1. Hf1 Se4 Te1 (C2/m, #12): LDA computed energy gap 0.4 eV
2. Cu6SnWS8 (F-43m): PET-MAD-S 1.6 (machine-learned potential) Voigt–Reuss–Hill shear modulus 24.22 GPa, Hill-averaged Young's modulus 64.11 GPa, C11 81.87 GPa, C12 49.90 GPa, C44 32.00 GPa, highest Γ-point phonon frequency of the simulation cell 433.9 1/cm
3. CrS (P63/mmc): LDA (VWN) (remark: not the ground state; doubtful) average Fermi velocity 3.192 10⁵ m/s
4. Al4 Ge1 Hf1 O10 (Amm2, #38), under 2.5 GPa pressure: PET-MAD-S 1.6 (machine-learned potential) lowest zone-center optical phonon frequency (negative if imaginary) 125.4 1/cm
5. Ni6InSb (P-6m2): r2SCAN (remark: without LO-TO splitting) highest optical phonon frequency at Γ 268 1/cm
6. N2 S1 Zr2 (I4/mmm, #139): r2SCAN lowest zone-center optical phonon frequency (negative if imaginary) 11.33 1/cm
7. Cd2 Mg2 Se1 Te3 (R3m, #160): PBEsol (remark: doubtful) εs 10
8. HfCoGe2 (P4/nmm), +4.5% biaxial strain in the (110) plane, other dimensions held: PET-OMat-S (machine-learned potential) energy relative to the unstrained structure 54.98 meV atom⁻¹, average in-plane stress (σxx + σyy)/2 (tensile > 0) 11.00 GPa
9. Ca2 F2 Te1 (Fmmm, #69): r2SCAN+D3(BJ) εs 13
10. Au1 Cs1 Mg1 Se2 (P2/c, #13): r2SCAN volume per atom 30 Å³ per atom
11. Hf1 Pd2 Sr1 (P4/mmm, #123): WC computed energy gap 0.0 eV
12. K2 Se4 Tl1 V1 (I-42m, #121), under 1.5 GPa pressure: PBEsol (remark: doubtful) εs 14
13. Al5 P4 Sb1 (R3m, #160), (0001) plane strained biaxially by -0.5%: r2SCAN (remark: without LO-TO splitting) highest optical phonon frequency at Γ 466 1/cm
14. Cu1 Hf1 Mo1 Ti1 (F-43m, #216): AM05 D(E) averaged from about 0.2 eV below to about 0.2 eV above EF 0.750 states/eV per atom, average Fermi velocity 3.761 10⁵ m/s
15. Al2 In1 Sn1 (Fm-3m, #225): PET-OMAD-S (machine-learned potential) C11 41.49 GPa, C12 59.82 GPa, C44 12.15 GPa
16. Ir2 Mg2 Y1 (I4/mmm, #139): MS0 formation energy per atom -0.4 eV atom⁻¹
17. C1 Ge2 Si2 (Imm2, #44): LDA D(E) averaged from about 0.2 eV below to about 0.2 eV above EF 0.070 states/eV per atom
18. Cd2HgMgSSe3 (Pm): r2SCAN crystallographic density Dx 5.440 g/cc, ⟨dNN⟩ 2.573 angstrom, unit-cell parameter a 6.960 angstrom, unit-cell parameter b 4.266 angstrom, lattice parameter c 7.390 angstrom, angle β between the conventional lattice vectors a and c 90.22 degrees
19. Li4 N2 Zn1 (R-3m, #166): SevenNet-0 (machine-learned potential) formation energy per atom -0.4 eV atom⁻¹
20. Rh1 Ti1 Zn1 (C2/c, #15): r2SCAN average distance from the Zn site to its 12 nearest neighbors 2.739 angstrom
21. Al2 B1 In1 N4 (P-42m, #111), (001) plane strained biaxially by +3%: PBEsol+D3(BJ) computed minimum direct energy gap 1.816 eV
22. HgPbSSe (P63mc): N12-SX computed minimum direct energy gap 1.312 eV
23. AgCdGaSe3 (Cm): PBEsol bulk modulus B0 56 GPa
24. Pb5 S4 Se2 Sn1 (P-3m1, #164), (11-20) plane strained biaxially by -1.2%: r2SCAN (11-20) out-of-plane strain 0.928 %